DFT results

With DFT-r2SCAN, we obtain for a neutral nitrogen vacancy (V<sub>N</sub>) (site 1 of 7) in AlGa<sub>6</sub>N<sub>7</sub> (space group Cm) (28-atom host supercell, chemical potentials taken from the elemental phases) an E<sub>f</sub> of 4.17 eV.
Calculations on the Ni<sub>5</sub>RhTi<sub>6</sub> (100) surface (space group C2/m) (12.7 Å thick film) with DFT-PBEsol yield an electronic DOS in a window of about ±0.2 eV centered on the Fermi energy of 1.170 states/eV per atom.
With DFT-HSE06, we obtain for a rhenium-for-titanium substitution (Re<sub>Ti</sub>) in delta-titanium nitride (1-in-16 replacement) (remark: doubtful: it includes the strain energy of another functional's geometry) a substitution energy E<sub>sub</sub> of 5.02 eV.
Calculations on Hf<sub>5</sub>NiSb<sub>3</sub> (space group P6<sub>3</sub>/mcm) with DFT-r2SCAN yield an electronic DOS in a window of about ±0.4 eV centered on the Fermi energy of 0.589 states/eV per atom.
With DFT-r2SCAN, we obtain for a neutral copper-on-ruthenium antisite defect (Cu<sub>Ru</sub>) in Al<sub>4</sub>CuRu (space group P4/mmm) (periodic cell with 24 atoms) a mean radial displacement of the defect's first coordination shell (positive outward) of 0.003 angstrom and a max. displacement of host atoms of 0.013 angstrom.
With DFT-HSE06, we obtain for the (100) surface of Rh3Pt7 (space group C2/m) (6.9 Å film) (remark: doubtful: it includes the strain energy of another functional's geometry) a surface energy σ of 2.01 J/m^2.
Calculations on BaMgIn3 (space group I-4m2) with DFT-r2SCAN yield a volume of 29.5 Å³/atom.
With HSE12, we obtain for a sheet of TaNi2Te3 a vacuum work function of 4.87 eV.
Calculations on Ti2Mn3Si (space group P63/mmc) with DFT-PBEsol yield a wavenumber of the lowest-lying optical phonon at the Brillouin zone centre (negative if imaginary) of 143.0 1/cm.
With DFT-HSE06, we obtain for the CuLa<sub>2</sub>NiPd (010) surface (space group P2<sub>1</sub>/m) (8.3 Å thick film) (remark: doubtful: it includes the strain energy of another functional's geometry) a surface energy σ of 1.07 J/m^2.
With MACE-MPA-0 (machine-learned potential), we obtain for Ba2RuAlO6 (space group Fm-3m) (remark: not the ground state) a G<sub>Hill</sub> of 76.16 GPa, a polycrystalline Young's modulus (Hill) of 195.0 GPa, a stiffness matrix element C11 of 215.0 GPa, a stiffness matrix element C12 of 114.3 GPa, a stiffness matrix element C44 of 100.5 GPa and a ν (Hill average) of 0.280.
With DFT-PBEsol, we obtain for the (100) surface of ZrTaN3 (space group Pnma) (11.4 Å film) an electron affinity (EA) of 5.28 eV.
With r2SCAN+SOC, we obtain for the Te<sub>3</sub>Ti<sub>2</sub> (100) surface (space group C2/m) (12.0 Å thick film) an electronic DOS in a window of about ±0.2 eV centered on the Fermi energy of 0.647 states/eV per atom.
Calculations on a neutral gallium vacancy (V<sub>Ga</sub>) (4-fold site) in Ag<sub>4</sub>Ga<sub>3</sub>La<sub>2</sub>Zn (space group P-4m2) (periodic cell with 30 atoms) with DFT (LDA) yield an electronic DOS in a window of about ±0.4 eV centered on the Fermi energy of 0.651 states/eV per atom.
With DFT-r2SCAN, we obtain for the (110) surface of Hf3RuZn2 (space group P4/mmm) (9.1 Å film) a surface energy σ of 1.95 J/m^2.
Calculations on Cd<sub>4</sub>S<sub>2</sub>SeTe (space group Amm2) with DFT-r2SCAN yield a conduction-band effective mass of 0.11 m_e.
With DFT-r2SCAN, we obtain for a neutral phosphorus self-interstitial (P<sub>i</sub>) in Nb<sub>2</sub>P<sub>3</sub>Ta (space group Cm) (periodic cell with 48 atoms) a max. displacement of host atoms of 0.302 angstrom.
With DFT (LDA), we obtain for the Cd<sub>4</sub>SSe<sub>4</sub>Zn (11-20) surface (space group R3m) (8.4 Å thick film) an ionisation energy of 5.85 eV.
Calculations on a neutral tin-on-germanium antisite defect (Sn<sub>Ge</sub>) (site 1 of 3) in Ge<sub>5</sub>Si<sub>6</sub>Sn (space group P-4m2) (24-atom host supercell, chemical potentials taken from the elemental phases) with r2SCAN+rVV10 yield an E<sub>f</sub> of 0.47 eV.
With EAM (force field), we obtain for Al<sub>12</sub>Co<sub>3</sub>NiTa<sub>8</sub> (space group R-3m) (remark: doubtful: it relaxed to a cell whose proportions differ from the given one's by over 8%) a G<sub>Hill</sub> of 36.43 GPa, a polycrystalline Young's modulus (Hill) of 99.66 GPa, a stiffness matrix element C11 of 168.9 GPa, a stiffness matrix element C12 of 98.82 GPa, a stiffness matrix element C13 of 99.94 GPa and a stiffness matrix element C33 of 199.3 GPa.
With DFT-r2SCAN, we obtain for the hafnium monoboride (001) surface (space group Cmcm) (9.6 Å thick film) a mean nearest-neighbour (NN) spacing of 2.129 angstrom, a slab thickness d between the centres of the outermost atoms of 8.172 angstrom and a shortest nearest-neighbor distance of 1.780 angstrom.
Calculations on a neutral tin-on-germanium antisite defect (Sn<sub>Ge</sub>) (site 5 of 6) in ordered Sn<sub>0.4375</sub>Ge<sub>0.375</sub>Si<sub>0.1875</sub> (space group P3m1) (periodic cell with 48 atoms) with DFT-PBEsol yield an electronic DOS in a window of about ±0.4 eV centered on the Fermi energy of 0.174 states/eV per atom.
Calculations on Au<sub>3</sub>La<sub>2</sub>Pd<sub>2</sub> (space group C2/m) with PET-OMAD-S (machine-learned potential) yield a G<sub>Hill</sub> of 27.75 GPa, a polycrystalline Young's modulus (Hill) of 76.13 GPa, a ν (Hill average) of 0.371, a longitudinal wave velocity of the polycrystalline aggregate of 3.342 km/s, a transverse elastic wave velocity in the polycrystal of 1.512 km/s and a Debye temperature Θ<sub>D</sub> from the average sound velocity of 183.6 K.
With DFT-PBEsol, we obtain for a germanium-for-indium substitution (Ge<sub>In</sub>) (site 2 of 4) in ordered In<sub>0.75</sub>Ga<sub>0.25</sub>As (space group Amm2) (1-in-12 replacement) a theoretical gap between the highest occupied and lowest unoccupied levels of 0.000 eV.